crystal & space group & system & theory & hole effective mass (harmonic mean over directions) [m_0] \\
\hline
C$_{2}$HgN$_{2}$ & I-42d & at 4 GPa & rev-vdW-DF2 & 2.743 \\